| Compound | Symmetry | Theory | Electron effective mass m* [m_0] |
|---|---|---|---|
| Na2Ag2ThS4 | C2/m | mTASK | 1.23 |